First-principles data

## Cu<sub>2</sub>Ni (110) (Immm, #71), thickness t = 10.2 Å
PET-OMat-S (machine-learned potential) results
surface energy: 1.63 J/m²

## rhombohedral AlBiO<sub>3</sub> (11-20), thickness t = 10.8 Å
PBE+D3(BJ) results
remark: doubtful: it includes the strain energy of another functional's geometry
surface energy: 1.55 J/m²

## In2GaAlP4 (P3m1), (11-20) surface, 4.0 Å film
PET-OMat-S (machine-learned potential) results
surface energy: 0.48 J/m²

## Co<sub>2</sub>PBr (11-20) (P-6m2, #187), thickness t = 6.5 Å
PET-OMat-S (machine-learned potential) results
surface energy: 0.58 J/m²

## theta-Al2Cu (I4/mcm), (100) surface, 15.2 Å film
r²SCAN results
surface energy: 1.48 J/m²

## ZnHgSeTe (R3m), (11-20) surface, 4.4 Å film
PBE results
surface energy: 0.06 J/m²

## hexagonal TaSi<sub>2</sub> (0001), thickness t = 11.0 Å
PBE results
surface energy: 2.37 J/m²

## ordered Hf<sub>0.5</sub>Zr<sub>0.5</sub>Se<sub>2</sub> (100) (I-4m2, #119), thickness t = 10.5 Å
LAK results
remark: doubtful: it includes the strain energy of another functional's geometry
surface energy: 0.17 J/m²